Simulation summary

crystal  symmetry  system  method  result
Hf2ZrS2Se4  #12  freestanding sheet, thickness 1 layer  r2SCAN+D3(BJ)  direction-averaged hole mass mh (harmonic mean) 0.214 mₑ
ordered Mg0.2Cd0.8S0.6Te0.1Se0.3  #6  -  r²SCAN  direction-averaged hole mass mh (harmonic mean) 0.533 mₑ; energy of mixing ΔE_mix (reference states: MgCd4S3Se2 and MgCd4S3Te2, both in space group R3m) 5.166 meV atom⁻¹